First-principles data

Q: What does harmonic transition-state theory on RPBE//rev-vdW-DF2 give for the surface reaction cyclo[C(CH2CH3)CH2CH2CH2CH](ads) → cyclo[C(CH2CH3)CH2CH2CHCH](ads) + H(ads) on Ru(10-11)?
A: The lg(k_fwd/s⁻¹) at 200 °C is 10.7, the lg(k_fwd/s⁻¹) at 300 °C is 11.1, the lg(k_fwd/s⁻¹) at 400 °C is 11.4, the log10 of the site-normalized backward rate constant in s⁻¹ at unit coverages, 300 °C is 5.9 and the log10 of the reaction probability per gas-surface collision at 300 °C is -7.4.

Task: estimate the ωB97M-V/SMD//B3LYP-D4 with no outer waters result for [Fe(CN)5(H2O)]³⁻ dissolved in water (octahedral, singlet, ligand bound by 5 C; ligand, in any protonation state: cyanide) (remark: a species may have a lower form).
Answer: orbital energy of the HOMO -8.011 eV, lowest virtual orbital energy εL (possibly a diffuse state) 1.087 eV, ΔG_solv (implicit solvent) -1540.5 kJ mol⁻¹ and dipole moment about the center of mass 10.98 D

Q: What does PBEsol ΔSCF on r2SCAN+rVV10 geometries give for a Cl atom (bonded to Zn, and to Zn of the surface) of intact adsorbed ZnCl2 on bare non-crystalline InGaZnO4 (coverage 0.86 per nm²) (remark: not checked against measurements; one small patch, and a learned potential made the glass)?
A: The chemical shift ΔEb of the chlorine 2p3/2 binding energy relative to chlorine bonded to zinc in ZnCl2 vapour is -1.08 eV.

Task: estimate the DFT-r2SCAN result for an O atom (bonded to 1 Ga and 2 Zn; 2.70 Å from the defect) at interstitial H (charge -1; as H on metal; nearest metals Zn at 1.7 Å, Zn at 1.7 Å, In at 2.8 Å, Ga at 3.0 Å and Zn at 3.4 Å) in amorphous 1:1:4 indium-gallium-zinc oxide (remark: such values missed their lab check; a learned potential made the glass; usually not the lowest form at this charge).
Answer: ¹⁷O quadrupole coupling C_Q (eQV_zz/h) 4.68 MHz and quadrupolar asymmetry parameter ηQ 0.21

Q: What does rev-vdW-DF2//r2SCAN+rVV10 give for the reaction OH(surface) + 1/2 Cl2(g) → Cl(surface) + 1/2 O2(g) + 1/2 H2(g) on Si0.5Ge0.5(100), with OH on each dimer's Si and H on its Ge, on alternate sides of the row, after replacing 1.6 OH per nm² by Cl (1.23 nm² cell) (remark: r2SCAN+rVV10 missed its lab check on metals; one random arrangement of the alloy)?
A: The mean energy of reaction for building up this coverage from zero is 1.32 eV.

Task: estimate the DFT-r2SCAN result for the B_{i} defect in monoclinic hafnium oxide (#14) (charge +1) (remark: such values missed their lab check, which had only other elements; the frozen core may make Hf's shifts 10 to 20% too large).
Answer: initial-state ΔBE(Hf 4f) vs. defect-free crystal (single atom at r = 3.4 Å from defect center) 0.45 eV

Q: What does DFT (LDA) give for t-phase HfO2 (space group P42/nmc) with 6.25 cation% Si (clamped to the polar phase's (111) plane at +1% biaxial strain, in its own lowest orientation, one quasi-random Hf30Si2O64 cell) (remark: the same calculation in r2SCAN+rVV10 missed its lab check; the tetragonal cell is distorted, and is tetragonal only on average)?
A: The average low-frequency dielectric constant at constant strain is 31.6, the static permittivity normal to the film at fixed strain, with its fourfold axis at about 55° to the film's normal is 36.6, the lowest principal low-frequency permittivity at constant strain, electronic plus ionic is 21.1, the intermediate principal value of the clamped static dielectric tensor is 32.2 and the maximum principal static dielectric constant, strain-clamped is 41.4.

Q: What does transition-state theory on HSE06-D3(BJ)//r2SCAN+rVV10 give for the reaction O-H* + RuCpEt(CO)2 → O-RuEt(CO)2* + CpH (RuCpEt(CO)2 = dicarbonyl(cyclopentadienyl)(ethyl)ruthenium) at a full inhibitor layer of (dimethylamino)trimethylsilane (bound by SiMe3(NMe2) + H* → SiC3H9* + C2H7N; 0.7 per nm²) on methyl-terminated amorphous SiO2 with residual OH (2.8 Si-CH3 and 1.4 OH per nm²), a model of SiOCH (1.45 nm² cell, gas at 10 Pa) (remark: not checked against measurements; one patch of a glass that a learned potential made; the slab may have a lower form; with estimated vibrations)?
A: The log₁₀ of the net reaction rate per surface site (s⁻¹) at 150 °C, side reactions ignored is -14.9, the log₁₀ of the net reaction rate per surface site (s⁻¹) at 250 °C, side reactions ignored is -11.9 and the log₁₀ of the net reaction rate per surface site (s⁻¹) at 350 °C, side reactions ignored is -10.1.